Task: estimate the PBEsol result for Ta$_3$Zn in #25.
Answer: lowest ω$_{opt}$(Γ) (< 0 if imaginary) -84.49 cm^-1

Task: estimate the PBE result for a two-dimensional (2D) nanosheet of HfSeTe (+2.4% equibiaxial in-plane strain) (remark: doubtful: the k-mesh, or the interpolation on it, may be too coarse).
Answer: lowest ω$_{opt}$(Γ) (< 0 if imaginary) -135.2 cm^-1

Q: What does SevenNet-l3i5 (machine-learned potential) give for a two-dimensional (2D) nanosheet of WSeTe (remark: doubtful: it relaxed to a cell whose proportions differ from the given one's by over 8%)?
A: The lowest ω$_{opt}$(Γ) (< 0 if imaginary) is 58.20 cm^-1.

Q: What does r2SCAN give for ordered Cd$_{0.5}$Zn$_{0.5}$S$_{0.75}$Se$_{0.25}$ in #156?
A: The lowest ω$_{opt}$(Γ) (< 0 if imaginary) is 33.86 cm^-1.

When ZrO2 (baddeleyite, P21/c) at ambient pressure is measured, the size of the birefringence is 0.07 (greatest minus least index). When ZrO2 (tetragonal, P42/nmc) is measured, the refractive index is 2.05 (film, visible region, approximate). When ZrO2 (tetragonal, P42/nmc) at ambient pressure is measured, the electronic permittivity is 4.9 (orientation average).
Task: estimate the LDA result for zirconium(IV) oxide in #137 (under 6 GPa pressure).
Answer: lowest ω$_{opt}$(Γ) (< 0 if imaginary) 153.2 cm^-1, average electronic part of the relative permittivity 5.629, orientationally averaged refractive index in the long-wavelength limit 2.373 and birefringence (n$_e$ − n$_o$) -0.086

Q: What does PET-MAD-S 1.6 (machine-learned potential) give for HgS in P63mc?
A: The lowest ω$_{opt}$(Γ) (< 0 if imaginary) is 17.89 cm^-1.

Q: What does PET-MAD-S 1.6 (machine-learned potential) give for fluorite-type plumbous fluoride?
A: The lowest ω$_{opt}$(Γ) (< 0 if imaginary) is 111.2 cm^-1.

Task: estimate the PBE result for tritin tetranitride in #159.
Answer: lowest ω$_{opt}$(Γ) (< 0 if imaginary) 65.28 cm^-1